tetragonal ScNb₂Al₄ in I4/mmm
functional: PBEsol
bulk modulus K: 122 GPa

tetragonal TiTaSe in P4/nmm
functional: r2SCAN+D4
bulk modulus K: 66 GPa

rhombohedral K₃Au₃Sb₂ in R3̄m
functional: r²SCAN
bulk modulus K: 22 GPa

monoclinic La₄Zn₃O₉ in C2/c
functional: r²SCAN
bulk modulus K: 68 GPa